At the LAK + Landauer transport level, the W-on-Ru substitutional defect at a CsCl-type RuAl Σ5 (310)[001] symmetric tilt CSL boundary (3.55 solutes per nm² of boundary) (remark: the same calculation in r2SCAN missed its lab check on pure metals' clean boundaries; may not be converged) shows a solute contribution to the specific grain boundary resistance of 1.2 fΩ m², an ASR (area-specific resistance) of 3.77 fΩ m², a mean electron reflection probability of 83.1 % and a Landauer G/A of 0.2202 ×10¹⁵ S/m². At the LAK + Landauer transport level, N at the grain boundary of a Σ13 (510)[001] symmetric tilt bicrystal of bcc Mo (interstitial impurity, 3.95 impurity atoms per nm²) (remark: the same calculation in r2SCAN missed its lab check on pure metals' clean boundaries; may not be converged) shows a solute contribution to the specific grain boundary resistance of 0.31 fΩ m², an ASR (area-specific resistance) of 0.934 fΩ m², a mean electron reflection probability of 52.8 % and a Landauer G/A of 0.5647 ×10¹⁵ S/m². According to r²SCAN + Landauer transport, an O atom in an interstitial site of the asymmetric 22° (10 -9 -1 7)/(5 -11 6 7) GB in hcp Ru (position 40 in the MLIP stability order of 136 sites (most stable = 1), coverage of 0.84 solute atoms per nm²) (remark: this method missed its lab check on pure metals' clean boundaries) has a solute contribution to the specific grain boundary resistance of 0.026 fΩ m², an ASR (area-specific resistance) of 0.688 fΩ m², a mean probability of electron backscattering into the (10 -9 -1 7) grain for incidence from that grain of 51.7 %, a mean probability of electron backscattering into the (5 -11 6 7) grain for incidence from that grain of 52.8 % and a Landauer G/A of 0.7590 ×10¹⁵ S/m². At the PBEsol + Landauer transport level, Ru solutes at the symmetric Σ11 (113)[1-10] tilt boundary in fcc Cu (substitutional (Cu replaced), solute loading 3.14 atoms per nm²) (remark: the same calculation in r2SCAN missed its lab check on pure metals' clean boundaries; the solute hardly binds there; the solute's site lies off the boundary plane; may not be converged) shows a solute contribution to the specific grain boundary resistance of 0.525 fΩ m², an ASR (area-specific resistance) of 0.590 fΩ m², a mean electron reflection probability of 40.1 % and a Landauer G/A of 0.6797 ×10¹⁵ S/m². According to LAK + Landauer transport, NiAl (CsCl prototype) with Al-for-Ni substitution at the asymmetric (3 -4 0)/(2 -11 10) CSL boundary (Σ75, 52.2°) (lowest-energy configuration found, 6.5 antisites/nm²) (remark: the same calculation in r2SCAN missed its lab check on pure metals' clean boundaries; includes any change in the boundary's own structure; may depend on the cell's size; may not be converged) has a solute contribution to the specific grain boundary resistance of 0.251 fΩ m². At the PBEsol + Landauer transport level, N solutes at the symmetric Σ11 (113)[1-10] tilt boundary in fcc Rh (interstitial impurity, 1.19 impurity atoms per nm²) (remark: the same calculation in r2SCAN missed its lab check on pure metals' clean boundaries; may not be converged) shows a solute contribution to the specific grain boundary resistance of 0.040 fΩ m², an ASR (area-specific resistance) of 0.241 fΩ m², a mean electron reflection probability of 36.1 % and a Landauer G/A of 1.499 ×10¹⁵ S/m².